Relaxed structures from a DFT study of B on Si's site next to P on Si's site in Si2N2O (Cmc21)

They can include metastable forms and reference structures, such as a clean host or a free molecule. Learned potentials proposed many of the starting structures, and made any amorphous part.

A periodic cell (BN64O32PSi62, charge +1, net moment 1 μB), relaxed in HSE06:
160
Lattice="-4.4433 -8.2584 -9.7141 4.4433 8.2584 -9.7141 13.33 2.7528 0" pbc="T T T"
N 1.937 -0.683 -17.755
N 6.403 2.081 -17.759
N 11.372 2.068 -17.759
O 8.886 1.131 -17.239
O 13.311 3.903 -17.24
Si 1.554 0.828 -17.012
Si 7.31 0.826 -17.003
Si 10.458 0.819 -17.003
Si 11.735 3.582 -17.01
N 2.493 -2.054 -15.316
N 1.935 0.682 -15.332
N 6.928 0.677 -15.332
N 10.842 0.674 -15.332
N 2.483 3.411 -15.301
N 6.396 3.426 -15.328
N 11.366 3.432 -15.335
O -0.004 -1.141 -14.792
O 8.889 -1.142 -14.814
O 8.883 4.388 -14.769
O 4.437 1.602 -14.737
Si 1.561 -0.818 -14.587
Si 7.315 -0.828 -14.571
Si 10.462 -0.832 -14.573
Si 2.859 1.9 -14.564
Si 6.026 1.919 -14.559
Si 11.747 1.927 -14.579
Si 7.299 4.68 -14.572
Si 10.467 4.686 -14.569
N 2.469 -3.378 -12.879
N 6.386 -3.424 -12.892
N 6.95 -0.671 -12.897
N 10.85 -0.677 -12.904
N 1.948 -0.624 -12.884
N 6.438 2.077 -12.899
N 11.412 2.08 -12.898
N 6.888 4.839 -12.911
N 10.914 4.832 -12.904
N 15.272 7.553 -12.895
N 2.44 1.997 -12.85
O -0.006 -4.371 -12.402
O 4.419 3.805 -12.395
O 8.892 6.593 -12.399
O 4.44 -1.577 -12.349
O 8.931 1.144 -12.32
O 13.426 3.848 -12.343
Si -1.575 -4.686 -12.149
Si 1.566 -4.656 -12.141
Si 2.872 -1.893 -12.081
Si 6.024 -1.909 -12.135
P 1.603 0.777 -12.107
Si 7.349 0.831 -12.132
Si 10.512 0.827 -12.12
Si 2.846 3.562 -12.127
Si 6.013 3.569 -12.143
Si 11.783 3.57 -12.128
Si 7.31 6.331 -12.146
Si 10.472 6.332 -12.142
N -1.945 -4.836 -10.476
N 1.933 -4.79 -10.468
N 6.889 -4.831 -10.469
N 6.426 -2.066 -10.469
N 1.971 0.599 -10.529
N 6.94 0.686 -10.468
N 10.98 0.678 -10.467
N 2.461 3.399 -10.472
N 6.386 3.439 -10.47
N 11.449 3.435 -10.457
N 6.941 6.185 -10.472
N 10.838 6.183 -10.471
N 15.29 8.919 -10.473
N 11.38 8.953 -10.472
N 2.425 -1.963 -10.433
O 4.398 -3.798 -9.971
O 8.924 -1.073 -9.963
O 4.443 1.595 -9.959
O 8.901 4.344 -9.963
O 4.436 7.131 -9.963
O 13.32 7.113 -9.954
O 0.006 -6.645 -9.943
O 0.175 -1.057 -9.834
B 1.59 -0.825 -9.809
Si -1.569 -6.337 -9.714
Si 1.578 -6.312 -9.717
Si 5.986 -3.563 -9.721
Si 2.813 -3.5 -9.731
Si 7.341 -0.816 -9.715
Si 10.508 -0.813 -9.713
Si 2.87 1.891 -9.748
Si 6.021 1.926 -9.714
Si 11.905 1.928 -9.689
Si 7.326 4.676 -9.716
Si 10.476 4.667 -9.716
Si 6.013 7.429 -9.718
Si 11.747 7.44 -9.716
Si 14.891 7.422 -9.713
Si 16.19 10.183 -9.717
N 1.987 -0.645 -8.204
N 2.488 2.05 -8.077
N -1.956 -6.191 -8.039
N 2.457 -3.417 -8.047
N 6.357 -3.431 -8.042
N 6.952 -0.677 -8.041
N 10.849 -0.689 -8.031
N 6.402 2.075 -8.042
N 11.412 2.059 -8.037
N 6.943 4.829 -8.041
N 10.834 4.822 -8.04
N 11.371 7.579 -8.045
N 15.281 7.564 -8.047
O 4.429 -1.558 -7.551
O -0.008 -4.376 -7.499
O 8.902 1.151 -7.523
O 4.448 3.876 -7.538
O 13.314 3.866 -7.524
O 8.883 6.655 -7.517
Si -1.58 -4.693 -7.269
Si 1.565 -4.686 -7.281
Si 2.885 -1.949 -7.305
Si 6.015 -1.91 -7.294
Si 7.329 0.834 -7.285
Si 10.473 0.823 -7.288
Si 1.547 0.866 -7.303
Si 2.879 3.574 -7.297
Si 6.026 3.583 -7.284
Si 11.729 3.57 -7.276
Si 7.312 6.339 -7.284
Si 10.456 6.334 -7.284
N 1.969 0.665 -5.655
N 2.47 -2.069 -5.648
N 6.38 -2.062 -5.619
N 6.941 0.694 -5.614
N 10.843 0.668 -5.61
N 2.484 3.419 -5.632
N 11.358 3.429 -5.607
N 6.388 3.454 -5.605
N 10.837 6.185 -5.612
O -0.003 -1.125 -5.105
O 8.877 -1.15 -5.091
O 4.449 1.609 -5.09
O 8.875 4.376 -5.072
Si 1.57 -0.823 -4.862
Si 7.304 -0.816 -4.859
Si 10.449 -0.832 -4.855
Si 2.875 1.92 -4.866
Si 6.023 1.94 -4.854
Si 11.748 1.924 -4.852
Si 7.306 4.699 -4.836
Si 10.45 4.685 -4.847
N 1.964 -0.672 -3.198
N 6.92 -0.665 -3.188
N 2.474 2.071 -3.201
N 6.413 2.1 -3.185
N 11.376 2.064 -3.181
O 8.89 1.131 -2.669
O 13.318 3.883 -2.65
Si 1.566 0.828 -2.427
Si 7.313 0.839 -2.429
Si 10.459 0.816 -2.426
Si 11.74 3.579 -2.421
N 1.959 0.676 -0.76

A periodic cell (BN64O32PSi62), relaxed in HSE06:
160
Lattice="-4.4433 -8.2584 -9.7141 4.4433 8.2584 -9.7141 13.33 2.7528 0" pbc="T T T"
N 1.948 -0.674 -17.757
N 6.399 2.07 -17.76
N 11.374 2.073 -17.753
O 8.887 1.136 -17.214
O 13.322 3.893 -17.228
Si 1.567 0.826 -16.991
Si 7.31 0.824 -16.995
Si 10.465 0.83 -16.987
Si 11.751 3.579 -16.995
N 2.468 -2.044 -15.303
N 1.942 0.685 -15.327
N 6.927 0.673 -15.326
N 10.864 0.695 -15.313
N 2.486 3.408 -15.299
N 6.383 3.424 -15.331
N 11.372 3.432 -15.32
O 8.897 -1.124 -14.805
O 4.435 1.594 -14.812
O 8.862 4.361 -14.819
O 0.015 -1.132 -14.668
Si 7.317 -0.832 -14.572
Si 10.473 -0.818 -14.573
Si 6.004 1.917 -14.571
Si 7.286 4.682 -14.585
Si 10.432 4.661 -14.57
Si 1.592 -0.771 -14.49
Si 2.86 1.893 -14.531
Si 11.77 1.947 -14.541
N 6.406 -3.451 -12.905
N 2.465 -3.409 -12.902
N 6.94 -0.692 -12.899
N 10.856 -0.655 -12.901
N 6.385 2.066 -12.898
N 11.306 2.136 -12.87
N 6.905 4.828 -12.912
N 10.749 4.763 -12.858
N 15.266 7.532 -12.897
N 2.08 -0.57 -12.848
N 2.526 1.954 -12.835
O -0.003 -4.377 -12.381
O 4.47 -1.651 -12.364
O 8.868 1.135 -12.365
O 4.419 3.866 -12.382
O 13.151 3.908 -12.415
O 8.871 6.639 -12.387
P 11.738 3.595 -12.162
Si 7.293 6.329 -12.15
Si -1.576 -4.676 -12.144
Si 1.574 -4.676 -12.144
Si 2.889 -1.915 -12.137
Si 6.04 -1.948 -12.138
B 2.121 0.727 -12.112
Si 7.294 0.818 -12.138
Si 10.434 0.83 -12.125
Si 2.844 3.516 -12.135
Si 5.995 3.575 -12.145
Si 10.439 6.326 -12.134
N 2.09 0.66 -10.632
N 11.311 3.425 -10.553
N -1.954 -4.828 -10.473
N 1.952 -4.833 -10.475
N 6.925 -4.836 -10.47
N 2.487 -2.088 -10.48
N 6.415 -2.087 -10.466
N 6.93 0.673 -10.464
N 10.851 0.673 -10.469
N 2.492 3.437 -10.461
N 6.395 3.437 -10.475
N 6.921 6.19 -10.477
N 10.827 6.187 -10.472
N 11.373 8.931 -10.475
N 15.275 8.931 -10.47
O 0.01 -1.057 -9.99
O -0.003 -6.651 -9.946
O 4.44 -3.895 -9.945
O 8.892 -1.132 -9.939
O 4.461 1.634 -9.931
O 8.866 4.372 -9.943
O 4.437 7.117 -9.947
O 13.325 7.112 -9.941
Si 1.602 -0.783 -9.803
Si -1.577 -6.335 -9.711
Si 1.572 -6.337 -9.716
Si 2.863 -3.584 -9.716
Si 6.014 -3.587 -9.709
Si 7.315 -0.832 -9.704
Si 10.468 -0.834 -9.703
Si 2.875 1.919 -9.749
Si 6.029 1.932 -9.707
Si 11.766 1.933 -9.743
Si 7.291 4.689 -9.708
Si 10.434 4.687 -9.726
Si 6.01 7.436 -9.713
Si 11.755 7.429 -9.712
Si 14.901 7.425 -9.709
Si 16.191 10.177 -9.712
N 1.957 -0.659 -8.105
N 2.465 2.07 -8.077
N 11.369 2.079 -8.074
N 10.839 4.821 -8.062
N -1.962 -6.188 -8.04
N 2.478 -3.434 -8.048
N 6.386 -3.436 -8.034
N 6.931 -0.686 -8.031
N 10.847 -0.689 -8.033
N 6.415 2.079 -8.038
N 6.916 4.84 -8.034
N 11.369 7.577 -8.043
N 15.28 7.583 -8.036
O -0.007 -4.377 -7.513
O 4.433 -1.612 -7.524
O 8.891 1.132 -7.519
O 4.437 3.871 -7.529
O 13.319 3.889 -7.52
O 8.878 6.635 -7.503
Si -1.577 -4.696 -7.262
Si 1.568 -4.684 -7.288
Si 2.85 -1.914 -7.316
Si 6.004 -1.93 -7.277
Si 1.568 0.823 -7.309
Si 7.316 0.824 -7.279
Si 10.466 0.822 -7.292
Si 2.86 3.569 -7.302
Si 6.013 3.58 -7.282
Si 11.747 3.574 -7.291
Si 7.296 6.345 -7.262
Si 10.455 6.327 -7.287
N 2.469 -2.071 -5.639
N 6.377 -2.085 -5.596
N 1.955 0.679 -5.636
N 6.926 0.677 -5.61
N 10.845 0.663 -5.619
N 2.487 3.432 -5.625
N 6.389 3.44 -5.61
N 11.351 3.416 -5.625
N 10.854 6.172 -5.62
O -0.007 -1.128 -5.102
O 8.876 -1.14 -5.109
O 4.44 1.613 -5.085
O 8.873 4.383 -5.087
Si 1.568 -0.821 -4.87
Si 7.305 -0.833 -4.857
Si 10.451 -0.844 -4.855
Si 2.863 1.926 -4.866
Si 6.015 1.93 -4.855
Si 11.747 1.916 -4.859
Si 7.296 4.7 -4.854
Si 10.452 4.672 -4.858
N 1.952 -0.674 -3.199
N 6.924 -0.701 -3.185
N 11.372 2.047 -3.186
N 2.471 2.083 -3.195
N 6.404 2.073 -3.186
O 8.885 1.11 -2.674
O 13.323 3.876 -2.663
Si 1.569 0.827 -2.432
Si 7.31 0.815 -2.431
Si 10.459 0.792 -2.43
Si 11.751 3.556 -2.428
N 1.949 0.681 -0.761

A periodic cell (BN64O32PSi62, charge -2), relaxed in HSE06:
160
Lattice="-4.4433 -8.2584 -9.7141 4.4433 8.2584 -9.7141 13.33 2.7528 0" pbc="T T T"
N 1.952 -0.68 -17.763
N 6.404 2.095 -17.751
N 11.381 2.063 -17.77
O 13.332 3.886 -17.268
O 8.893 1.145 -17.22
Si 1.571 0.825 -16.997
Si 7.317 0.846 -16.982
Si 10.477 0.812 -16.996
Si 11.764 3.557 -16.981
N 10.888 0.642 -15.364
N 2.491 -2.05 -15.314
N 1.951 0.679 -15.342
N 6.911 0.686 -15.318
N 2.464 3.42 -15.316
N 6.451 3.427 -15.32
N 11.41 3.409 -15.326
O 0.019 -1.157 -14.809
O 8.871 -1.129 -14.849
O 4.421 1.658 -14.791
Si 7.307 -0.822 -14.566
Si 10.455 -0.826 -14.584
Si 5.999 1.933 -14.556
O 8.961 4.373 -14.623
Si 1.562 -0.792 -14.513
Si 2.823 1.903 -14.516
Si 11.764 1.904 -14.486
Si 10.581 4.623 -14.454
Si 7.369 4.665 -14.54
N 2.463 -3.389 -12.901
N 6.422 -3.448 -12.908
N 6.923 -0.692 -12.898
N 10.757 -0.747 -12.9
N 2.04 -0.584 -12.882
N 2.402 1.987 -12.861
N 11.306 2.007 -12.939
N 6.368 2.062 -12.883
N 6.882 4.815 -12.892
N 15.27 7.568 -12.912
N 11.096 4.906 -12.83
O -0.027 -4.362 -12.381
O 4.468 -1.66 -12.37
O 13.482 3.574 -12.434
O 4.387 3.841 -12.373
O 8.895 6.559 -12.43
O 8.842 1.095 -12.332
Si -1.608 -4.681 -12.157
Si 2.872 -1.867 -12.151
B 1.649 0.756 -12.165
Si 10.458 0.853 -12.195
Si 2.795 3.5 -12.157
Si 1.552 -4.633 -12.145
Si 6.034 -1.947 -12.138
Si 7.288 0.813 -12.124
Si 5.966 3.565 -12.134
Si 7.317 6.303 -12.145
Si 10.481 6.365 -12.134
P 12.467 4.528 -11.712
N 1.939 0.675 -10.606
N -1.971 -4.821 -10.479
N 1.937 -4.792 -10.472
N 6.94 -4.836 -10.477
N 2.515 -2.057 -10.478
N 6.417 -2.093 -10.465
N 6.886 0.661 -10.454
N 10.825 0.713 -10.491
N 2.445 3.431 -10.481
N 6.379 3.432 -10.463
N 11.548 3.591 -10.461
N 6.961 6.178 -10.467
N 15.292 8.935 -10.484
N 11.372 8.988 -10.464
N 10.734 6.271 -10.424
O 0.009 -1.17 -9.952
O 4.413 1.633 -9.953
O 4.457 7.112 -9.968
O -0.005 -6.619 -9.938
O 4.448 -3.902 -9.94
O 8.887 -1.12 -9.926
O 8.903 4.318 -9.94
O 13.295 7.189 -9.922
Si 1.573 -0.788 -9.788
Si 2.809 1.896 -9.785
Si 11.777 1.994 -9.826
Si -1.585 -6.315 -9.713
Si 1.567 -6.294 -9.706
Si 2.873 -3.555 -9.722
Si 6.025 -3.592 -9.703
Si 7.309 -0.832 -9.696
Si 10.469 -0.785 -9.731
Si 5.983 1.921 -9.707
Si 7.328 4.661 -9.71
Si 10.47 4.706 -9.711
Si 6.031 7.426 -9.716
Si 14.884 7.431 -9.726
Si 11.722 7.477 -9.698
Si 16.208 10.174 -9.718
N 1.966 -0.67 -8.085
N 10.86 -0.673 -8.052
N 2.465 2.061 -8.087
N 11.353 2.106 -8.114
N 15.277 7.569 -8.065
N -1.957 -6.181 -8.043
N 2.493 -3.424 -8.047
N 6.401 -3.449 -8.032
N 6.932 -0.696 -8.02
N 6.389 2.068 -8.038
N 6.933 4.827 -8.039
N 10.823 4.855 -8.027
N 11.355 7.609 -8.024
O 0.005 -4.367 -7.472
O 4.457 -1.625 -7.504
O 8.886 1.133 -7.519
O 4.433 3.876 -7.525
O 13.325 3.889 -7.506
O 8.872 6.662 -7.513
Si -1.579 -4.681 -7.268
Si 1.588 -4.664 -7.267
Si 2.873 -1.914 -7.301
Si 1.573 0.817 -7.308
Si 7.311 0.82 -7.281
Si 10.478 0.846 -7.326
Si 2.85 3.56 -7.313
Si 6.009 3.58 -7.286
Si 11.743 3.584 -7.317
Si 7.299 6.34 -7.267
Si 10.445 6.353 -7.273
Si 6.028 -1.955 -7.246
N 2.517 -2.092 -5.618
N 6.415 -2.101 -5.576
N 1.973 0.656 -5.634
N 6.924 0.688 -5.61
N 10.856 0.682 -5.643
N 2.463 3.403 -5.64
N 6.395 3.448 -5.616
N 11.369 3.428 -5.634
N 10.825 6.191 -5.604
O 0.015 -1.14 -5.098
O 8.874 -1.104 -5.084
O 4.448 1.621 -5.092
O 8.879 4.362 -5.07
Si 1.596 -0.845 -4.865
Si 10.455 -0.82 -4.868
Si 2.867 1.918 -4.871
Si 6.019 1.945 -4.854
Si 11.765 1.925 -4.876
Si 10.459 4.674 -4.862
Si 7.296 -0.819 -4.84
Si 7.302 4.706 -4.85
N 1.973 -0.696 -3.19
N 6.903 -0.608 -3.175
N 2.505 2.047 -3.194
N 6.403 2.121 -3.186
N 11.388 2.061 -3.201
O 8.894 1.167 -2.656
O 13.345 3.866 -2.665
Si 1.592 0.81 -2.434
Si 10.468 0.814 -2.438
Si 7.314 0.878 -2.419
Si 11.767 3.562 -2.434
N 1.969 0.673 -0.762

A periodic cell (BN64O32PSi62, charge +1, net moment 1 μB), relaxed in DD-r2SCAN (31.1% exact exchange):
160
Lattice="-4.4162 -8.2106 -9.6588 4.4162 8.2106 -9.6588 13.2486 2.7369 0" pbc="T T T"
N 1.919 -0.682 -17.653
N 6.358 2.066 -17.657
N 11.307 2.053 -17.657
O 8.831 1.125 -17.144
O 13.229 3.883 -17.147
Si 1.543 0.824 -16.916
Si 7.266 0.821 -16.906
Si 10.393 0.814 -16.906
Si 11.664 3.562 -16.914
N 2.483 -2.041 -15.229
N 1.917 0.679 -15.244
N 6.89 0.673 -15.244
N 10.771 0.672 -15.243
N 2.473 3.392 -15.213
N 6.351 3.407 -15.239
N 11.302 3.414 -15.247
O -0.004 -1.138 -14.712
O 8.835 -1.139 -14.734
O 4.409 1.589 -14.656
O 8.828 4.359 -14.687
Si 1.55 -0.815 -14.505
Si 7.272 -0.825 -14.489
Si 10.397 -0.829 -14.49
Si 2.841 1.888 -14.483
Si 5.988 1.906 -14.476
Si 11.676 1.914 -14.497
Si 7.254 4.649 -14.487
Si 10.403 4.657 -14.486
N 2.459 -3.362 -12.806
N 6.342 -3.408 -12.818
N 6.913 -0.671 -12.823
N 10.779 -0.676 -12.83
N 1.932 -0.622 -12.81
N 2.426 1.983 -12.777
N 6.394 2.061 -12.824
N 11.347 2.065 -12.824
N 6.849 4.808 -12.835
N 10.844 4.802 -12.83
N 15.173 7.506 -12.82
O -0.006 -4.345 -12.335
O 4.414 -1.567 -12.284
O 8.877 1.138 -12.254
O 4.391 3.781 -12.328
O 13.344 3.825 -12.274
O 8.837 6.555 -12.333
Si -1.565 -4.659 -12.08
Si 1.556 -4.63 -12.072
Si 5.986 -1.899 -12.067
Si 7.305 0.826 -12.063
Si 10.446 0.822 -12.052
Si 2.828 3.541 -12.058
Si 5.974 3.547 -12.074
Si 11.713 3.549 -12.059
Si 7.266 6.293 -12.076
Si 10.407 6.295 -12.074
Si 2.855 -1.883 -12.015
P 1.593 0.772 -12.04
N 1.956 0.599 -10.471
N -1.928 -4.807 -10.414
N 1.915 -4.762 -10.407
N 6.851 -4.803 -10.409
N 6.381 -2.053 -10.409
N 2.415 -1.953 -10.376
N 6.903 0.683 -10.408
N 10.907 0.675 -10.407
N 2.451 3.38 -10.411
N 6.341 3.42 -10.409
N 11.382 3.416 -10.397
N 10.766 6.149 -10.41
N 6.903 6.151 -10.411
N 11.316 8.902 -10.411
N 15.191 8.868 -10.412
O 0.006 -6.611 -9.891
O 4.37 -3.779 -9.919
O 8.87 -1.071 -9.911
O 4.417 1.583 -9.907
O 8.846 4.316 -9.911
O 4.409 7.087 -9.91
O 13.238 7.068 -9.901
O 0.171 -1.052 -9.789
B 1.575 -0.824 -9.764
Si -1.558 -6.303 -9.659
Si 1.567 -6.277 -9.662
Si 2.795 -3.482 -9.676
Si 5.948 -3.544 -9.667
Si 7.297 -0.813 -9.66
Si 10.442 -0.81 -9.658
Si 2.854 1.879 -9.691
Si 5.984 1.913 -9.659
Si 7.282 4.647 -9.661
Si 10.41 4.638 -9.662
Si 5.975 7.385 -9.663
Si 11.676 7.395 -9.661
Si 14.798 7.377 -9.658
Si 16.091 10.123 -9.662
Si 11.832 1.915 -9.635
N 1.97 -0.643 -8.149
N -1.939 -6.159 -7.992
N 2.448 -3.4 -7.999
N 6.311 -3.414 -7.995
N 6.915 -0.676 -7.995
N 10.777 -0.688 -7.984
N 2.481 2.036 -8.029
N 11.348 2.044 -7.99
N 6.357 2.06 -7.995
N 6.906 4.798 -7.994
N 10.762 4.791 -7.994
N 11.307 7.532 -7.998
N 15.182 7.518 -8
O -0.008 -4.349 -7.46
O 4.402 -1.544 -7.513
O 8.848 1.146 -7.485
O 13.232 3.846 -7.484
O 4.421 3.857 -7.499
O 8.829 6.619 -7.478
Si 2.873 -1.944 -7.259
Si 5.977 -1.899 -7.253
Si 1.535 0.869 -7.256
Si 2.862 3.554 -7.256
Si -1.57 -4.666 -7.229
Si 1.555 -4.66 -7.24
Si 7.285 0.83 -7.244
Si 10.408 0.818 -7.247
Si 11.658 3.549 -7.235
Si 5.988 3.562 -7.243
Si 7.268 6.302 -7.244
Si 10.391 6.297 -7.243
N 2.46 -2.058 -5.612
N 6.335 -2.049 -5.586
N 1.951 0.664 -5.619
N 6.904 0.691 -5.582
N 10.771 0.665 -5.577
N 2.475 3.4 -5.599
N 6.344 3.435 -5.573
N 11.294 3.411 -5.574
N 10.766 6.15 -5.58
O -0.002 -1.121 -5.081
O 8.822 -1.146 -5.065
O 4.423 1.596 -5.064
O 8.82 4.347 -5.048
Si 1.56 -0.82 -4.834
Si 7.26 -0.812 -4.831
Si 10.384 -0.829 -4.828
Si 2.86 1.908 -4.837
Si 5.986 1.927 -4.827
Si 11.677 1.911 -4.826
Si 7.261 4.67 -4.811
Si 10.385 4.656 -4.82
N 1.946 -0.671 -3.178
N 6.882 -0.664 -3.169
N 11.312 2.049 -3.162
N 2.464 2.056 -3.18
N 6.369 2.085 -3.166
O 8.836 1.125 -2.658
O 13.237 3.862 -2.638
Si 1.555 0.823 -2.413
Si 7.269 0.834 -2.416
Si 10.394 0.811 -2.413
Si 11.668 3.558 -2.408
N 1.941 0.673 -0.754

A periodic cell (BN64O32PSi62), relaxed in DD-r2SCAN (31.1% exact exchange):
160
Lattice="-4.4162 -8.2106 -9.6588 4.4162 8.2106 -9.6588 13.2486 2.7369 0" pbc="T T T"
N 1.934 -0.669 -17.655
N 6.358 2.06 -17.658
N 11.313 2.063 -17.651
O 8.836 1.136 -17.119
O 13.245 3.877 -17.136
Si 1.56 0.826 -16.895
Si 7.269 0.824 -16.899
Si 10.403 0.83 -16.891
Si 11.684 3.563 -16.899
N 2.461 -2.026 -15.215
N 1.927 0.687 -15.239
N 6.892 0.674 -15.238
N 10.795 0.696 -15.225
N 2.48 3.394 -15.211
N 6.343 3.409 -15.242
N 11.312 3.418 -15.232
O 8.846 -1.116 -14.724
O 4.41 1.587 -14.73
O 8.813 4.337 -14.733
O 0.017 -1.125 -14.59
Si 7.277 -0.824 -14.489
Si 10.412 -0.81 -14.491
Si 5.968 1.909 -14.488
Si 11.702 1.938 -14.459
Si 10.373 4.637 -14.487
Si 7.247 4.657 -14.501
Si 1.584 -0.764 -14.408
Si 2.845 1.885 -14.449
N 2.459 -3.388 -12.827
N 6.366 -3.429 -12.83
N 6.906 -0.686 -12.824
N 2.063 -0.567 -12.774
N 10.788 -0.648 -12.826
N 2.516 1.949 -12.762
N 6.343 2.056 -12.823
N 11.247 2.127 -12.795
N 10.692 4.737 -12.784
N 6.871 4.802 -12.837
N 15.17 7.492 -12.822
O 0.001 -4.346 -12.314
O 4.447 -1.634 -12.298
O 8.818 1.136 -12.3
O 4.394 3.85 -12.315
O 13.08 3.887 -12.349
O 8.823 6.601 -12.322
Si -1.562 -4.644 -12.075
Si 1.567 -4.644 -12.075
Si 2.876 -1.899 -12.068
Si 6.006 -1.931 -12.069
Si 7.253 0.818 -12.069
Si 10.373 0.83 -12.056
Si 2.829 3.501 -12.066
Si 5.96 3.559 -12.076
P 11.675 3.577 -12.093
Si 7.255 6.296 -12.081
Si 10.381 6.294 -12.066
B 2.1 0.728 -12.042
N 2.071 0.662 -10.565
N 11.256 3.412 -10.492
N -1.933 -4.794 -10.412
N 1.938 -4.799 -10.414
N 6.893 -4.802 -10.409
N 2.482 -2.07 -10.419
N 6.374 -2.068 -10.405
N 6.896 0.675 -10.403
N 10.781 0.676 -10.408
N 2.485 3.423 -10.4
N 6.354 3.423 -10.414
N 6.89 6.16 -10.416
N 10.761 6.156 -10.411
N 11.312 8.885 -10.414
N 15.18 8.885 -10.409
O 0 -6.61 -9.894
O 4.417 -3.872 -9.893
O 0.013 -1.054 -9.936
O 8.841 -1.124 -9.886
O 4.436 1.626 -9.879
O 8.817 4.347 -9.892
O 4.414 7.077 -9.894
O 13.247 7.074 -9.888
Si -1.563 -6.295 -9.656
Si 1.565 -6.297 -9.661
Si 2.851 -3.56 -9.661
Si 5.981 -3.563 -9.654
Si 1.593 -0.777 -9.746
Si 2.861 1.912 -9.694
Si 5.994 1.924 -9.652
Si 11.698 1.924 -9.687
Si 7.253 4.665 -9.653
Si 10.374 4.663 -9.671
Si 5.976 7.396 -9.658
Si 11.687 7.39 -9.657
Si 14.812 7.386 -9.654
Si 16.098 10.121 -9.657
Si 7.274 -0.823 -9.649
Si 10.406 -0.826 -9.649
N 1.943 -0.654 -8.056
N -1.941 -6.15 -7.994
N 2.472 -3.412 -8.001
N 6.346 -3.415 -7.987
N 6.897 -0.68 -7.984
N 10.78 -0.683 -7.987
N 2.459 2.061 -8.029
N 6.374 2.069 -7.991
N 11.308 2.069 -8.027
N 6.883 4.813 -7.987
N 10.771 4.795 -8.015
N 11.308 7.535 -7.996
N 15.185 7.541 -7.989
O -0.004 -4.345 -7.473
O 4.41 -1.597 -7.484
O 8.84 1.132 -7.479
O 4.413 3.855 -7.49
O 13.241 3.873 -7.481
O 8.828 6.603 -7.464
Si 2.837 -1.899 -7.274
Si 1.561 0.823 -7.268
Si 10.405 0.822 -7.25
Si 2.847 3.553 -7.26
Si -1.563 -4.663 -7.221
Si 1.562 -4.652 -7.246
Si 5.97 -1.915 -7.235
Si 7.276 0.824 -7.238
Si 5.979 3.565 -7.241
Si 11.68 3.558 -7.25
Si 7.256 6.313 -7.221
Si 10.394 6.296 -7.246
N 2.463 -2.054 -5.605
N 6.337 -2.067 -5.563
N 1.942 0.681 -5.602
N 6.893 0.679 -5.577
N 10.778 0.665 -5.586
N 2.481 3.418 -5.591
N 6.349 3.426 -5.577
N 11.291 3.402 -5.592
N 10.786 6.142 -5.587
O -0.002 -1.12 -5.075
O 8.825 -1.131 -5.085
O 4.416 1.606 -5.06
O 8.822 4.36 -5.062
Si 1.562 -0.814 -4.842
Si 7.265 -0.825 -4.83
Si 10.39 -0.836 -4.828
Si 2.85 1.919 -4.838
Si 5.981 1.923 -4.828
Si 11.681 1.908 -4.832
Si 10.391 4.648 -4.831
Si 7.255 4.676 -4.827
N 1.941 -0.668 -3.179
N 6.891 -0.695 -3.165
N 11.312 2.038 -3.167
N 2.465 2.073 -3.176
N 6.363 2.063 -3.166
O 8.835 1.112 -2.662
O 13.246 3.859 -2.653
Si 1.563 0.827 -2.419
Si 7.27 0.815 -2.418
Si 10.398 0.793 -2.416
Si 11.684 3.541 -2.414
N 1.936 0.683 -0.755
